First-principles data

crystal & system & functional & remark & result \\
\hline
the reaction HCO* → CH* + O* on Rh(111) precovered with 7.9 O per nm² & 1.01 nm² cell & RPBE//rev-vdW-DF2 & the layer rearranges into a higher form than its reference, and a lower one may exist; the search may have missed a lower arrangement of the layer & activation barrier from the adsorbed reactant 2.05 eV; reverse activation barrier from the separately adsorbed products 1.22 eV; energy of the transition state less that on the clean surface, both relative to the gas 1.60 eV \\
elementary step cyclo[C(CHCH₃)CHCHCHCHCH]* → cyclo[C(CHCH₂)CHCHCHCHCH]* + H* on the Ru(101̄1) surface & - & RPBE//rev-vdW-DF2 & - & activation barrier from the adsorbed reactant 0.54 eV \\
decomposition of adsorbed CHNH₂ to adsorbed NH₂ and adsorbed CH on the Mo(321) surface & - & rev-vdW-DF2 & this method missed its lab check & activation barrier from the adsorbed reactant 0.57 eV \\
CH₃C(CH₂)CH₂* → CH₃C(CH)CH₂* + H* on Al/Ni-terminated NiAl(110) & - & RPBE//rev-vdW-DF2 & - & activation barrier from the adsorbed reactant 1.10 eV \\
dissociation of adsorbed HCOO into adsorbed CO₂ and H on Ir(111) & - & optB88-vdW//rev-vdW-DF2 & the same calculation in rev-vdW-DF2 missed its lab check & activation barrier from the adsorbed reactant 1.25 eV \\
the reaction CH2* → CH* + H* on Si-terminated tetragonal MoSi2(112) & - & r²SCAN+rVV10//rev-vdW-DF2 & the same calculation in rev-vdW-DF2 missed its lab check & activation barrier from the adsorbed reactant 0.83 eV \\
CHCHC_ads → C₂H₂_ads + C_ads step on Si-terminated TiSi₂(111) with the C54 structure & - & RPBE//rev-vdW-DF2 & the saddle has no imaginary mode on a rigid slab & activation barrier from the adsorbed reactant 1.23 eV \\